Compound	Symmetry	Theory	Remark	Bulk modulus K [GPa]
Li2ZnSiS2Se2	C2	DFT (PBEsol)	-	46
Ni4ZnAs3	P-6m2, No. 187	PET-OMat-S (machine-learned potential)	-	127
LaY3Ag4Te8	P1	DFT (PBEsol)	-	45
Cs4KRb3Te4	P-43m, No. 215	MACE-MPA-0 (machine-learned potential)	-	12
GeB2ZrS3O3	P1, No. 1	PBE0-1/3	-	47
NbCoPdSi2	I-4m2	PET-OMat-S (machine-learned potential)	-	183
Ta3Ir	Pm-3n	DFT (PBEsol)	-	264
HgPbCl6	R-3, No. 148	optB88-vdW	-	29
Sr2CuAuO4	P4/mmm, No. 123	MACE-MPA-0 (machine-learned potential)	-	74
ScZrRuFe	F-43m	DFT (PBEsol)	-	167
Y3Sc2InN6	P2/m, No. 10	PET-MAD-S 1.6 (machine-learned potential)	-	164
MgZn2In2Se6	P1, No. 1	r2SCAN meta-GGA	-	39
Ba2PtH4	I4/mmm, No. 139	BEEF-vdW	-	31
SrCo2Pb2	I4/mmm, No. 139	DFT (PBEsol)	-	69
CsKSb2SSe3	P1, No. 1	DFT (PBEsol)	-	11
RuAl2	Fddd	r2SCAN meta-GGA	-	186
Fr2Cs3RbH6	Cm, No. 8	DFT (PBEsol)	-	10
Mg4CdSSe4	Imm2, No. 44	DFT (PBEsol)	-	51
Mg3Sc4Cu	P4/mmm, No. 123	SevenNet-0 (machine-learned potential)	doubtful: it relaxed to a cell whose proportions differ from the given one's by over 8%	61
SiSSe	I2_12_12_1, No. 24	DFT (PBEsol)	-	25
NbVW2	Fm-3m, No. 225	MACE-MPA-0 (machine-learned potential)	-	279
Ti7VC4	R3m, No. 160	DFT (PBEsol)	-	147
SrCaNCl	R-3m, No. 166	DFT-LDA	-	67
NbAg3	P4/nmm, No. 129	PET-OMat-S (machine-learned potential)	-	103
SrLaLiSSe2	Cmcm, No. 63	DFT (PBEsol)	-	46
LaYCo2Ge2Si4	Amm2, No. 38	DFT (PBEsol)	-	123
Bi3InS6	R3m, No. 160	HSE06+D3(BJ)	-	44
ZrPd3Au2	Cmmm, No. 65	SevenNet-l3i5 (machine-learned potential)	-	138
MgLaAgSiGe	C222_1, No. 20	SevenNet-0 (machine-learned potential)	-	73
Ta2Pb	I4/mmm, No. 139	SOGGA	-	165
Ti3MoSi2	Cmmm, No. 65	SevenNet-l3i5 (machine-learned potential)	-	139
Al5AgSe8	F-43m, No. 216	PET-MAD-S 1.6 (machine-learned potential)	-	73